DFT results

ωB97M-V/SMD//B3LYP-D4 run on first transition state in the aqueous oxidation of the Si-H bond of Si(OH)2F-H by H2O2, 3 further explicit waters, etchant at 1 mol/L, multistep oxidation; at this point: Si-O forms and 2 H transfers finished: Si(central)–H(leaving) Wiberg index = 0.81, IAO partial charge of the central Si = 1.68 e, charge of the departing H atom in the intrinsic atomic orbital basis = -0.26 e, Wiberg bond index of the forming Si–O bond = 0.47